{"formula": "ordered LaI1.5Br1.5", "sg": "P-6, no. 174", "xc": "PBEsol", "lattice parameter along the a axis [angstrom]": 8.281, "c-axis length [angstrom]": 4.538, "density [g/cm³]": 5.535, "average nearest-neighbour interatomic distance [angstrom]": 3.163, "minimum distance from I to its nearest neighbors [angstrom]": 3.266, "maximum first-shell I–neighbour separation r_max [angstrom]": 4.068}
{"formula": "MgZnO2", "sg": "R3m", "case": "-0.75% biaxial strain in the (10-10) plane", "xc": "rigid-ion Morse (force field)", "lowest zone-center optical phonon frequency (negative if imaginary) [1/cm]": 108.5}
{"formula": "ZrS3", "sg": "P2_1/m, no. 11", "xc": "PET-OMat-S+D3(BJ) (machine-learned potential)", "bulk modulus K [GPa]": 43}
{"formula": "Ir4Ga3Si", "sg": "Im-3m, no. 229", "xc": "PBEsol", "density [g/cm³]": 15.36, "average nearest-neighbour interatomic distance [angstrom]": 2.605, "lattice parameter along the a axis [angstrom]": 6.015, "average distance from the Si site to its 8 nearest neighbors [angstrom]": 2.605}
{"formula": "zinc-blende InP", "sg": "F-43m", "case": "-3% biaxial strain in the (001) plane", "xc": "RPBE", "lowest zone-center optical phonon frequency (negative if imaginary) [1/cm]": 282.8}
{"formula": "Li2MnCoP2", "sg": "P-4m2, no. 115", "case": "(001)-plane biaxial strain: +1%", "xc": "MACE-MPA-0 (machine-learned potential)", "remark": "without LO-TO splitting", "top zone-centre optical mode [1/cm]": 360}
{"formula": "ordered In0.5Ga0.5Te", "case": "2D slab", "xc": "LDA", "remark": "doubtful", "directional harmonic mean hole mass ⟨1/m_h*⟩⁻¹ [m₀]": 0.228}
{"formula": "SrPd2As2", "sg": "I4/mmm, no. 139", "case": "(001)-plane biaxial strain: +2%", "xc": "PBE", "remark": "doubtful: the k-mesh, or the interpolation on it, may be too coarse", "mean density of states in a window of roughly ±0.2 eV centred on E_F [states/eV per atom]": 0.400}
{"formula": "Pb3SnO", "sg": "Pm-3m, no. 221", "xc": "optB88-vdW", "lowest zone-center optical phonon frequency (negative if imaginary) [1/cm]": 34.26}
{"formula": "Ge2ZrTiO6", "sg": "Fm-3m, no. 225", "xc": "BLYP", "remark": "doubtful", "directional harmonic mean hole mass ⟨1/m_h*⟩⁻¹ [m₀]": 1.671}
{"formula": "VP", "sg": "Fm-3m", "experiment": "VP (P63/mmc): formation enthalpy = -255.2 kJ/mol, or -1.322 eV/atom (298 K)", "xc": "PBE", "remark": "doubtful", "E_form [eV/atom]": -0.5}
{"formula": "Ba2ZrTiO6", "sg": "P4/mmm", "xc": "MACE-MPA-0 (machine-learned potential)", "V/N [Å³ per atom]": 14}